| Compound | Symmetry | System | Functional | Remark | Net spin on the atom (in its Voronoi cell) [electrons] |
|---|---|---|---|---|---|
| 4H-SiC | P63mc | Be on C's site, 4H polytype, charge -1, spin 1/2, on the quasi-cubic site of C, about Cs symmetry, nucleus: Si with 4 C at 1.88 to 1.90 Å, 4.76 Å from the atom with the most spin, mean of 2 alike | DD-PBE0 on HSE06 geometries | - | 0.013 |
| HfZrO4 (hafnium zirconate) | Pc | Y_{Zr}–N_{O} complex, polar orthorhombic phase, Hf and Zr in alternate (001) planes, charge +3, spin 1/2, on the O site with 1 Hf and 2 Zr at a mean 2.11 Å, about C1 symmetry, nucleus: Hf with 6 O at 1.98 to 2.24 Å and 1 N at 2.25 Å, 2.25 Å from the atom with the most spin | DD-PBE0 on HSE06 geometries | - | 0.016 |
| diamond cubic elemental silicon | - | Se_{Si}–Ga_{Si} complex, charge 0, spin 1/2, about C3v symmetry, nucleus: Si with 4 Si at 2.36 Å, 5.84 Å from the atom with the most spin, mean of 3 alike | PBEsol on HSE06 geometries | probably depends on the cell's size | 0.005 |
| orthorhombic HfO2 (hafnium(IV) oxide) | Pca21 | point defect Sr_{Hf}, charge -1, spin 1/2, about C1 symmetry, nucleus: Hf with 7 O at 2.01 to 2.32 Å, 2.08 Å from the atom with the most spin | DD-PBE0 on HSE06 geometries | this charge is never the stable one; the electron may be partly the host's own | -0.011 |
| 3C-gallium monophosphide | - | V_{P}–Mg_{Ga} complex, charge -3, spin 1/2, about Cs symmetry, nucleus: P with 4 Ga at 2.35 to 2.45 Å, 2.45 Å from the atom with the most spin, mean of 2 alike | r²SCAN on HSE06 geometries | - | 0.014 |
| A-lanthanum sesquioxide | - | point defect Fe_{La}, charge +2, spin 7/2, about Cs symmetry, nucleus: La with 8 O at 2.35 to 2.85 Å, 4.2 Å from the atom with the most spin | PBEsol on HSE06 geometries | not a gapped ground state in this method | -0.007 |
| cubic yttrium sesquioxide | Ia-3 | point defect Cl_{O}, charge -1, spin 1, about C1 symmetry, nucleus: Y with 5 O at 2.17 to 2.38 Å and 1 Cl at 2.64 Å, 3.96 Å from the atom with the most spin | PBEsol on HSE06 geometries | - | 0.232 |